Simulation summary

crystal  space group  case  theory  density of states within about 0.2 eV of the Fermi energy [states/eV per atom]  avg. Fermi velocity vF [10⁵ m/s]  E_strain [meV atom⁻¹]  ⟨σ∥⟩ (tension positive) [GPa]
HfTiAu₂  P4mm  (001) plane strained biaxially by -2.25%  r2SCAN  0.481  4.733  10.98  -4.192